## rhombohedral Ga3O3N (No. 166)
PBEsol results
calculated Eg^dir: 1.86 eV
calculated band gap with SOC: 1.86 eV

## monoclinic CrAlCl6 (No. 5)
r2SCAN+U results
remark: the magnetic order is undecided
maximum local magnetic moment: 2.74 μB
spontaneous magnetization: 0.19 T
magnetic energy difference ΔE = E_other − EFM (lowest-energy other order): 0.0 meV per magnetic atom

## monoclinic CaBr4 (No. 12)
HSE06 results
calculated Eg^dir: 3.16 eV

## tetragonal La2O (No. 123)
r2SCAN+rVV10 results
heat of formation: -2.06 eV per atom